A neutral Pd-on-Y antisite (18-fold site) in YPd3AuB (space group P-31m) (36-atom cell) was studied in DFT (r2SCAN), where its average nearest-neighbor outward relaxation at the defect site equals -0.011 angstrom and its largest host-atom relaxation distance equals 0.658 angstrom. Within DFT (r2SCAN), a neutral N vacancy (site 6 of 8) in Ge3Si3N8 (space group P3) (28-atom cell) is found to have an average nearest-neighbor outward relaxation at the defect site of -0.060 angstrom and a largest host-atom relaxation distance of 0.060 angstrom. The neutral point defect Vac(O) in IrIn8O8 (space group #139) (34-atom cell) was studied in DFT (r2SCAN), where its average nearest-neighbor outward relaxation at the defect site equals 0.172 angstrom and its largest host-atom relaxation distance equals 0.228 angstrom. A neutral Ta-on-W antisite (site 1 of 2) in Ta2W2S5Se3 (space group P3m1) (36-atom cell) was studied in r2SCAN+D3(BJ), where its average nearest-neighbor outward relaxation at the defect site equals 0.029 angstrom and its largest host-atom relaxation distance equals 0.051 angstrom. The neutral point defect In(Al) in InAlB2P4 (space group #25) (32-atom cell) was studied in DFT (r2SCAN), where its average nearest-neighbor outward relaxation at the defect site equals 0.123 angstrom and its largest host-atom relaxation distance equals 0.125 angstrom. Within DFT (r2SCAN), the neutral point defect Al(Ti) in Ti2Al5 (space group #139) (35-atom cell) is found to have an average nearest-neighbor outward relaxation at the defect site of -0.026 angstrom and a largest host-atom relaxation distance of 0.095 angstrom. The neutral point defect Vac(Co) (site 6 of 7) in Co7NiB8 (space group #6) (32-atom cell) was studied in DFT-PBEsol, where its average nearest-neighbor outward relaxation at the defect site equals -0.022 angstrom and its largest host-atom relaxation distance equals 0.109 angstrom. The neutral point defect Vac(Ag) (site 1 of 2) in CrAg3S4 (space group #121) (32-atom cell) was studied in DFT (r2SCAN), where its average nearest-neighbor outward relaxation at the defect site equals -0.001 angstrom and its largest host-atom relaxation distance equals 0.062 angstrom.